With r²SCAN+rVV10, we obtain for a surface Ni atom (bonded to 4 Si, and to S of the adsorbate; 0.1 Å above the adsorbate-free surface's top heavy atom) beside reacted SOCl2 (split into OS (on Ni and Si) and 2 × Cl (on Si)) on bare NiSi(010), in the setting Pnma, whose b is the shortest axis (coverage 0.89 per nm²) (remark: the thin slab distorts; the surface is metastable, as it has a lower form; other products may be lower) a d_min(Ni–Si) of 2.25 angstrom, a distance from Ni to its farthest bonded Si neighbor of 2.41 angstrom and a r(Ni_surf–S_ads) of 2.39 angstrom.